Computed values

crystal & symmetry & system & theory & remark & result \\
\hline
Ge4SeS3 & P-1 & interstitial Ni, an ordered alloy, with the pure elements as reservoirs & r2SCAN+rVV10 with HSE06 band edges & a lower state may be missing; not checked against measurements & energy of defect formation with the Fermi level at the gap centre 0.65 eV; defect charge state q (E$_{F}$ at midgap) 0.00 e \\
Bi3SbTe6 & R-3m & interstitial Mo, an ordered alloy, with the pure elements as reservoirs & r2SCAN+rVV10 with HSE06 band edges & a lower state may be missing; not checked against measurements & energy of defect formation with the Fermi level at the gap centre 1.72 eV; defect charge state q (E$_{F}$ at midgap) 3 e \\
hafnon (HfSiO$_{4}$) & - & potassium atom occupying a silicon lattice site (K$_{\mathrm{Si}}$), with the pure elements as reservoirs & r2SCAN with HSE06 band edges & not converged with the cell's size; not checked against measurements & energy of defect formation with the Fermi level at the gap centre 10.71 eV; defect charge state q (E$_{F}$ at midgap) -3 e \\
BiSbTe3 & P2/m & interstitial Ni, an ordered alloy, with the pure elements as reservoirs & r2SCAN+rVV10 with HSE06 band edges & an unsure finite-size correction; a lower state may be missing; not checked against measurements & energy of defect formation with the Fermi level at the gap centre 0.76 eV; defect charge state q (E$_{F}$ at midgap) 0.00 e \\
rock-salt PbSe & Fm-3m & B on Pb's site, with the pure elements as reservoirs & rev-vdW-DF2 with HSE06 band edges & not checked against measurements & energy of defect formation with the Fermi level at the gap centre 2.42 eV; defect charge state q (E$_{F}$ at midgap) 1 e \\
ZnTe & - & lithium interstitial (Li$_{\mathrm{i}}$), with the pure elements as reservoirs & DFT-HSE06 & a lower state may be missing; not checked against measurements & energy of defect formation with the Fermi level at the gap centre -0.39 eV; defect charge state q (E$_{F}$ at midgap) 1 e; defect formation energy at the valence band maximum (q = +1) -1.55 eV \\
cubic Sc2O3 & Ia-3 & interstitial Ru, with the pure elements as reservoirs & DFT-HSE06 & a lower state may be missing; a hybrid suits this metal reservoir poorly; not checked against measurements & energy of defect formation with the Fermi level at the gap centre 2.92 eV; defect charge state q (E$_{F}$ at midgap) 2 e; defect formation energy at the valence band maximum (q = +4) -4.83 eV; defect formation energy at the valence band maximum (q = +3) -4.30 eV; defect formation energy at the valence band maximum (q = +2) -2.79 eV; defect formation energy at the valence band maximum (q = +1) 1.25 eV \\
orthorhombic Sb2Se3 & Pnma & interstitial F, with the pure elements as reservoirs & DFT-HSE06 & a lower state may be missing; not checked against measurements & energy of defect formation with the Fermi level at the gap centre -2.27 eV; defect charge state q (E$_{F}$ at midgap) -1 e; defect formation energy at the valence band maximum (q = +1) -2.46 eV; defect formation energy at the valence band maximum (q = -1) -1.54 eV \\
ordered Mg$_{0.25}$Zn$_{0.75}$Se & P-43m & silicon atom occupying a zinc lattice site (Si$_{\mathrm{Zn}}$), an ordered alloy, with the pure elements as reservoirs & DFT-HSE06 & not checked against measurements & energy of defect formation with the Fermi level at the gap centre 2.04 eV; defect charge state q (E$_{F}$ at midgap) 2 e; defect formation energy at the valence band maximum (q = +2) -0.60 eV; defect formation energy at the valence band maximum (q = 0) 3.12 eV \\
ordered In$_{0.25}$Al$_{0.75}$As & P-43m & cadmium atom occupying an indium lattice site (Cd$_{\mathrm{In}}$), an ordered alloy, with the pure elements as reservoirs & rev-vdW-DF2 with HSE06 band edges & not checked against measurements & energy of defect formation with the Fermi level at the gap centre 0.43 eV; defect charge state q (E$_{F}$ at midgap) -1 e \\
ordered PbZr$_{0.5}$Ti$_{0.5}$O$_{3}$ & R3m & iridium atom occupying a lead lattice site (Ir$_{\mathrm{Pb}}$), on the 3a site with 9 O neighbours at a mean 2.77 Å, with the pure elements as reservoirs & r2SCAN with HSE06 band edges & a lower state may be missing; not checked against measurements & energy of defect formation with the Fermi level at the gap centre 3.48 eV; defect charge state q (E$_{F}$ at midgap) -1 e \\